DFT results

FeH3 [Pm-3m] by r²SCAN => formation enthalpy 0.39 eV atom⁻¹
GdIr2Be2 [I4/mmm, No. 139] by r²SCAN => formation enthalpy -0.59 eV atom⁻¹
NiSO4 (nickelous sulfate) [Cmcm, No. 63] by r2SCAN+rVV10 => density ρ 4.10 g cm⁻³, atomization energy per atom 4.69 eV atom⁻¹ [expt.: density 4.01 g/cm³ (orthorhombic, 298 K)]
Na2SnS3 [C2/m, No. 12] by GGA-PBEsol => density ρ 3.42 g cm⁻³ [expt.: Na2SnS3 (α (low-temperature), monoclinic, C2/c): density 3.39 g/cm³ (experimental density)]